First-principles data

vdW-DF-cx gives Cu₂SiS₂Se(010) in Imm2 (11.0 Å thick) an ionization energy of 4.60 eV. OFR2 gives a neutral missing Hf atom in Hf₂TaPt₉ in P4/mmm (24 atoms/cell) a density of states within about 0.4 eV of the Fermi energy of 0.403 states/eV per atom. DFT-HSE06 gives a neutral Cl interstitial in TlHgInCl6 in P312 (27-atom cell) (remark: doubtful) a computed largest Eg near the Fermi energy of 1.976 eV. optPBE-vdW predicts that a (110) slab of Ru₂CoCuAl₄ (≈8-Å-thick layer) has a net magnetic moment μ of 0.00 Bohr magnetons per atom.